Calculated properties

InGaZnO4 (amorphous, low density, 5.53 g/cm³), In atom (bonded to 5 O; 3.94 Å from the defect) at interstitial H (charge +1; as a hydroxyl; nearest metals Ga at 2.4 Å, Ga at 2.6 Å, Zn at 2.6 Å, Zn at 2.9 Å and Ga at 3.0 Å); HSE06 on r2SCAN geometries (remark: such values missed their lab check, which had only other elements; a learned potential made the glass); ¹¹⁵In nuclear quadrupole coupling constant (C_Q): 232 MHz